Ni$_2$AgSn$_4$ (space group No. 166) by r²SCAN -> ΔE$_f$ -0.11 eV atom⁻¹
Pt$_2$Ni$_3$ (space group No. 6) by PBEsol -> ΔE$_f$ -0.03 eV atom⁻¹
TaGa$_2$Al (space group No. 139) by r²SCAN -> ΔE$_f$ -0.23 eV atom⁻¹
RaSr$_2$S$_3$ (space group No. 164) by r²SCAN-L (remark: doubtful: it includes the strain energy of another functional's geometry) -> ΔE$_f$ -2.30 eV atom⁻¹
Ir$_4$Rh$_5$ (space group No. 139) by PET-OMat-S (machine-learned potential) -> ΔE$_f$ -0.02 eV atom⁻¹
ordered WSe$_{0.5}$Te$_{1.5}$ (space group No. 10) by HSE06 (remark: doubtful: it includes the strain energy of another functional's geometry) -> ΔE$_f$ -0.23 eV atom⁻¹
Ca$_6$Sc$_2$N$_2$BiSb$_3$ (space group No. 5) by r²SCAN -> ΔE$_f$ -1.35 eV atom⁻¹
Ta$_2$VRh$_3$Ni$_6$ (space group No. 12) by PET-OMat-S (machine-learned potential) -> ΔE$_f$ -0.38 eV atom⁻¹
HfNb$_2$C$_3$ (space group No. 164) by r²SCAN -> ΔE$_f$ -0.86 eV atom⁻¹
h-yttrium indium oxide by HSE06 -> ΔE$_f$ -2.74 eV atom⁻¹
Rb$_2$PoCl$_6$ (space group No. 87) by HSE06 -> ΔE$_f$ -1.40 eV atom⁻¹
InAl$_5$P$_2$BiAs$_3$ (space group No. 1) by PBEsol -> ΔE$_f$ -0.31 eV atom⁻¹
ZrNbIr$_{10}$ (space group No. 12) by BLYP -> ΔE$_f$ -0.44 eV atom⁻¹
Cs2CuMnI6 (space group I4/mmm) by TM (remark: doubtful: it includes the strain energy of another functional's geometry) -> ΔE$_f$ -1.02 eV atom⁻¹
AgBiSb2Te4 (space group I4/mmm) by MACE-MPA-0 (machine-learned potential) -> ΔE$_f$ -0.09 eV atom⁻¹
Hf$_2$NiSi$_3$ (space group No. 69) by r²SCAN -> ΔE$_f$ -0.68 eV atom⁻¹